First-principles data

Q: What does r2SCAN+U shifted to the HSE06 gap give for InAlCr$_2$O$_6$ in R3?
A: The refractive index extrapolated to infinite wavelength is 2.05, the optical dielectric constant is 4.19, the n(589 nm) is 2.09, the birefringence in the long-wavelength limit is 0.006, the birefringence at 589 nm is 0.004 and the Abbe's number is 31.

Task: estimate the r2SCAN meta-GGA result for epsilon-Fe$_2$C in P$\bar{3}$1m.
Answer: unscreened free-electron (Drude) plasma energy 3.48 eV, lowest principal unscreened plasma frequency 3.32 eV, lowest plasmon energy 12.49 eV, solar-weighted absorptance of an optically thick sample 44 %, daylight transmission at 10 nm thickness 24 % and width of the hyperbolic region 0.00 eV